DFT results

## Na2YMoO4(PO4) in No. 73
DFT (r2SCAN) results
nearest neighbours (P–O): 1.53 Å
nearest neighbours (Mo–O): 1.76 Å
nearest neighbours (Na–O): 2.27 Å
nearest neighbours (Y–O): 2.28 Å